formula  system  method  remark  result
aqueous acid attack by H$_{3}$O⁺ on cluster-modeled WO$_{3}$ (WO$_{2}$(OH)-OWO$_{2}$OH) with hydrolytic W-O bond rupture  hydrolysis in 1 M etchant with 3 extra explicit solvent waters  ωB97M-V/C-PCM//B3LYP-D4  this method missed its lab check; probably too high, as the hydronium must stay beside the bond; includes the metal's uptake of water; the metal may hold too few waters; forms with a further bridge, which can be much lower, were left out  G$_{rel}$ of the reactant complex (RC) at 25 °C, with the infinitely separated reactants set to zero -12.8 kJ/mol; ΔG‡ (W–O cleavage, 25 °C, vs. separated reactants) 56.0 kJ/mol; relative Gibbs energy of the post-reaction complex (25 °C, separated reactants as zero) 46.8 kJ/mol
aqueous cleavage of the B-O bond of B(OH)2-OPO(OH)2 (a cluster model of borophosphosilicate glass) by acid hydrolysis with H3O⁺  associative attack at 1 molar etchant, with 3 more water molecules included explicitly  LC-ωPBE-D3(BJ)/SMD//B3LYP-D4  this method missed its lab check; probably too high, as the hydronium must stay beside the bond  G$_{rel}$ of the reactant complex (RC) at 25 °C, with the infinitely separated reactants set to zero 12.9 kJ/mol; activation free energy from the separated reactants to the first transition state (B–O bond formation) at 25 °C 45.2 kJ/mol; relative Gibbs energy of intermediate 1 (adduct, 25 °C, separated reactants = 0) 28.2 kJ/mol; ΔG(separated reactants → adduct Int2) at 25 °C 35.3 kJ/mol; free energy at 25 °C of the third activated complex (cleavage of the B-O bond) with the separated reactants taken as zero 45.8 kJ/mol; relative Gibbs energy of the post-reaction complex (25 °C, separated reactants as zero) 5.1 kJ/mol
oxidation of the Si–H bond in the silicon cluster model Si(SiH$_{3}$)F$_{2}$–H by peracetic acid in water  3 more waters included explicitly, 1 mol dm⁻³ etchant, oxidation proceeds stepwise  ωB97M-V/SMD//B3LYP-D4  this method missed its lab check  G$_{rel}$ of the reactant complex (RC) at 25 °C, with the infinitely separated reactants set to zero 22.2 kJ/mol; ΔG$_{TS1}$ referenced to the separate reactants (Si–O bond making and H transfer, T = 25 °C) 29.6 kJ/mol; relative Gibbs energy of the intermediate adduct (25 °C, separated reactants taken as zero) 28.5 kJ/mol; Gibbs free energy of TS2 (H–O formation, Si–H and O–O cleavage, H transfer) relative to the separated reactants at 25 °C 76.2 kJ/mol; relative Gibbs energy of the post-reaction complex (25 °C, separated reactants as zero) -443.3 kJ/mol
cleavage of the Si–Ge bond by aqueous HF$_{2}$⁻ in the Si(OH)$_{3}$-GeH$_{3}$ cluster model of SiGe  associative attack at 1 molar etchant, with 3 more water molecules included explicitly  r2SCAN-D4/SMD//B3LYP-D4  this method missed its lab check  G$_{rel}$ of the reactant complex (RC) at 25 °C, with the infinitely separated reactants set to zero 3.3 kJ/mol; ΔG$_{TS1}$ referenced to the separate reactants (Si–F bond making and H transfer, T = 25 °C) 37.7 kJ/mol; relative Gibbs energy of intermediate 1 (adduct, 25 °C, separated reactants = 0) 26.9 kJ/mol; free-energy change from the separated reactants to the second transition state (Si–Ge bond scission accompanied by hydrogen transfer) at 25 °C 32.7 kJ/mol; G(INT2) − G(separated reactants) at 25 °C (bond broken, new group on the center) 1.7 kJ/mol; relative Gibbs energy of the post-reaction complex (25 °C, separated reactants as zero) -102.7 kJ/mol
NH$_{3}$-assisted hydrolysis of the Si–O bond in Si(CH$_{3}$)$_{3}$-OSiH$_{3}$ (a low-k organosilicate cluster model) in aqueous solution  extra explicit H2O: 3, etchant: 1 mol/L, pathway: direct, no adduct  LC-ωPBE-D3(BJ)/SMD//B3LYP-D4  this method missed its lab check  G$_{rel}$ of the reactant complex (RC) at 25 °C, with the infinitely separated reactants set to zero 28.0 kJ/mol; Gibbs energy of the transition state relative to the separated reactants (Si-O forms, Si-O breaks and H transfer, 25 °C) 93.9 kJ/mol; relative Gibbs energy of the post-reaction complex (25 °C, separated reactants as zero) 32.2 kJ/mol
F⁻ attack on Si(OH)$_{3}$-C(SiH$_{3}$)$_{3}$ (a cluster representing SiC or SiCO) with Si–C cleavage in water  associative attack at 1 molar etchant, with 3 more water molecules included explicitly  LC-ωPBE-D3(BJ)/SMD//B3LYP-D4  this method missed its lab check  G$_{rel}$ of the reactant complex (RC) at 25 °C, with the infinitely separated reactants set to zero 10.9 kJ/mol; activation free energy from the separated reactants to the first transition state (Si–F bond formation) at 25 °C 55.5 kJ/mol; relative Gibbs energy of the intermediate adduct (25 °C, separated reactants taken as zero) 50.4 kJ/mol; ΔG(isolated reactants → transition state 2) for Si–C cleavage accompanied by H transfer at 25 °C 97.7 kJ/mol; relative Gibbs energy of the post-reaction complex (25 °C, separated reactants as zero) -33.1 kJ/mol
aqueous cleavage of the Ge-Ge bond of GeH2(GeH3)-GeH3 (a cluster model of germanium) by water (helped by F⁻)  extra explicit H2O: 3, etchant: 1 mol/L, pathway: direct, no adduct  ωB97M-V/C-PCM//B3LYP-D4  this method missed its lab check  G$_{rel}$ of the reactant complex (RC) at 25 °C, with the infinitely separated reactants set to zero 38.8 kJ/mol; Gibbs energy with respect to the infinitely separated reactants of the intermediate with the bond cleaved and a new group attached to the centre at 25 °C 137.0 kJ/mol; free energy of the second transition state (2 hydrogen transfers) with respect to the isolated reactants at 25 °C 153.7 kJ/mol; relative Gibbs energy of the post-reaction complex (25 °C, separated reactants as zero) 60.6 kJ/mol
aqueous cleavage of the Si-F bond of Si(OSiH3)(OH)2-F (a cluster model of fluorinated SiO2) by water  extra explicit H2O: 3, medium: pure water, mechanism: associative  LC-ωPBE-D3(BJ)/SMD//B3LYP-D4  this method missed its lab check  G$_{rel}$ of the reactant complex (RC) at 25 °C, with the infinitely separated reactants set to zero 10.3 kJ/mol; activation free energy from the separated reactants to the first transition state (Si–O bond formation) at 25 °C 38.8 kJ/mol; relative Gibbs energy of intermediate 1 (adduct, 25 °C, separated reactants = 0) 28.6 kJ/mol; TS2 free energy referenced to the free reactants (H-transfer step, T = 25 °C) 47.4 kJ/mol; ΔG(separated reactants → adduct Int2) at 25 °C 46.8 kJ/mol; free energy at 25 °C of the third activated complex (cleavage of the Si-F bond) with the separated reactants taken as zero 73.6 kJ/mol
the aqueous oxidation of the Ge-Ge bond of GeH(SiH3)2-GeH3 (a cluster model of SiGe) by HO2⁻  3 further explicit waters, etchant at 1 mol/L, multistep oxidation  r2SCAN-D4/SMD//B3LYP-D4  this method missed its lab check  G$_{rel}$ of the reactant complex (RC) at 25 °C, with the infinitely separated reactants set to zero 22.2 kJ/mol; G(TS1) − G(separated reactants) for Ge-O formation and Ge-Ge cleavage at 25 °C 90.5 kJ/mol; G$_{rel}$ of the intermediate (bond cleaved without replacement, T = 25 °C, isolated reactants as zero) 70.7 kJ/mol; Gibbs energy of the second transition state relative to the separated reactants (Ge-O forms and O-O breaks, 25 °C) 83.7 kJ/mol; relative Gibbs energy of the post-reaction complex (25 °C, separated reactants as zero) -310.1 kJ/mol
breaking of the Si-N bond by OH⁻(aq) in SiN_x modeled as the cluster Si(NH$_{2}$)$_{3}$-NHSiF$_{3}$  associative attack at 1 molar etchant, with 3 more water molecules included explicitly  ωB97M-V/C-PCM//B3LYP-D4  this method missed its lab check  G$_{rel}$ of the reactant complex (RC) at 25 °C, with the infinitely separated reactants set to zero 23.3 kJ/mol; ΔG$_{TS1}$ referenced to the separate reactants (Si–O bond making and H transfer, T = 25 °C) 72.2 kJ/mol; relative Gibbs energy of the intermediate adduct (25 °C, separated reactants taken as zero) 28.7 kJ/mol; Gibbs energy at 25 °C of the second transition state, where the silicon–nitrogen bond breaks, referenced to infinitely separated reactants 52.6 kJ/mol; relative Gibbs energy of the post-reaction complex (25 °C, separated reactants as zero) -15.7 kJ/mol
the aqueous cleavage of the Si-Br bond of SiH(SiH3)2-Br (a cluster model of silicon after a halogen's etch) by HF2⁻  3 further explicit waters, etchant at 1 mol/L, associative path  ωB97M-V/SMD//B3LYP-D4  this method missed its lab check  G$_{rel}$ of the reactant complex (RC) at 25 °C, with the infinitely separated reactants set to zero 19.1 kJ/mol; relative Gibbs energy of the intermediate adduct (25 °C, separated reactants taken as zero) -19.7 kJ/mol; Gibbs energy at 25 °C of the second transition state, where the silicon–bromine bond breaks, referenced to infinitely separated reactants 49.4 kJ/mol; relative Gibbs energy of the post-reaction complex (25 °C, separated reactants as zero) -39.8 kJ/mol
aqueous reaction between the OH⁻ anion and SiCl$_{2}$(OH)-Cl that breaks the Si–Cl bond  associative attack at 1 molar etchant, with 3 more water molecules included explicitly  LC-ωPBE-D3(BJ)/SMD//B3LYP-D4  this method missed its lab check  G$_{rel}$ of the reactant complex (RC) at 25 °C, with the infinitely separated reactants set to zero -46.4 kJ/mol; activation free energy from the separated reactants to the first transition state (Si–O bond formation) at 25 °C 19.5 kJ/mol; relative Gibbs energy of the intermediate adduct (25 °C, separated reactants taken as zero) 17.5 kJ/mol; Gibbs free energy of TS2 (Si–Cl bond cleavage with 3 H transfers) relative to the separated reactants at 25 °C 28.2 kJ/mol; relative Gibbs energy of the post-reaction complex (25 °C, separated reactants as zero) -125.0 kJ/mol